Calculated properties

GGA-PBEsol gives a Nb dopant on a Mn site in rock-salt MnN (sublattice concentration 1/16) (remark: not the ground state) an energy of substitution of -1.71 eV.
r²SCAN predicts that an In dopant on a Bi site in monoclinic La4Bi2AsN2 (space group C2/m) (sublattice concentration 1/6) has an energy of substitution of 0.59 eV.
GGA-PBEsol predicts that a Sb dopant on a Ti site in NiAs-type TiS (sublattice concentration 1/18) has an energy of substitution of 5.39 eV.
PET-OMat-S (machine-learned potential) predicts that a Zn dopant on an Al site (next to 4 As) in monoclinic InAl3As3Sb (space group Pm) (sublattice concentration 1/12) has an energy of substitution of 0.63 eV.
r²SCAN gives a Ta dopant on a Zr site in hexagonal hafnium zirconium germanide Hf3Zr2Ge3 (space group P63/mcm) (sublattice concentration 1/8) an energy of substitution of 0.57 eV.
r²SCAN+rVV10+SOC gives a S dopant on a Te site in tetragonal scandium palladium telluride ScPd5Te (space group P4/mmm) (sublattice concentration 1/4) (remark: doubtful: it includes the strain energy of another functional's geometry) an energy of substitution of 0.14 eV.
r²SCAN predicts that Ni substituting for Au in AuGa (space group Pnma) (1 in 16) has an energy of substitution of -0.08 eV.
SevenNet-l3i5 (machine-learned potential) predicts that a Cl dopant on an O site in monoclinic YAsO (space group Cm) (sublattice concentration 1/10) (remark: doubtful) has an energy of substitution of 3.55 eV.